When Cu3Au-type Ni3Sn (+1.2% uniaxial strain parallel to [001]) is calculated with DFT-LDA (remark: doubtful: the average over energy may be far from the value at the Fermi level itself, and can even change the other way), the D(E) averaged from about 0.2 eV below to about 0.2 eV above E_F is 0.705 states/eV per atom.
When NaLi2CrO4 (space group I-42m) (P = 2.5 GPa) is calculated with r2SCAN meta-GGA, the D(E) averaged from about 0.2 eV below to about 0.2 eV above E_F is 0.266 states/eV per atom, the spin polarisation near the Fermi level is 100 % and the largest atomic spin magnetic moment is 0.983 Bohr magnetons.
When Ru2Al3 (space group I4/mmm) (at 7.5 GPa) is calculated with r2SCAN meta-GGA, the D(E) averaged from about 0.2 eV below to about 0.2 eV above E_F is 0.223 states/eV per atom.
When MnFePt2Ni4 (space group Pmm2) ((001)-plane biaxial strain: +0.8%) is calculated with DFT (PBEsol), the D(E) averaged from about 0.2 eV below to about 0.2 eV above E_F is 0.846 states/eV per atom, the spin polarisation near the Fermi level is -19.56 %, the largest atomic spin magnetic moment is 3.366 Bohr magnetons, the E_strain is 1.264 meV/atom and the average in-plane stress (tensile positive) is 2.171 GPa.